bilayer of α-In2Se3 (fourfold side down) in AbBcA CaAbC stacking, stacking sequence read from the bottom up, capital letters denote anions by HSE06-D3(BJ) on r2SCAN+rVV10 geometries (remark: not checked against measurements; a layer's own planes slip at some shifts, so it may keep its form only by symmetry; sensitive to the layer spacing, which this method didn't relax) -> energy relative to AbBcA BcCaB stacking 12.75 meV per unit cell